{"formula": "VNi₉Ga₂", "sg": "P4/mmm, no. 123", "xc": "PBE", "magnetic moment [μB/atom]": 0.00}
{"formula": "Fe₃AlO₆", "sg": "R3, no. 146", "xc": "PBE", "magnetic moment [μB/atom]": 0.50}
{"formula": "FeBi", "sg": "Cmcm, no. 63", "xc": "rev-vdW-DF2", "remark": "not the ground state", "magnetic moment [μB/atom]": 0.00}
{"formula": "NiB₂O₄F", "sg": "P3₂, no. 145", "xc": "r²SCAN", "magnetic moment [μB/atom]": 0.24}